Computed values

An O atom (bonded to 3 In and 1 Zn; 2.43 Å from the defect) at an O vacancy holding two H (charge 0; as two H on metals; the missing O was bonded to 1 In, 1 Ga and 2 Zn; nearest metals Ga at 1.9 Å, Zn at 2.1 Å, Zn at 3.1 Å, In at 3.3 Å and In at 3.4 Å) in a-InGaZnO4 cooled at a rate of 270 × 10¹² K/s was studied in HSE06 on r²SCAN geometries (remark: such values missed their lab check; a learned potential made the glass; includes a lasting rearrangement of the glass), where its quadrupole coupling C_Q of ¹⁷O equals -2.66 MHz.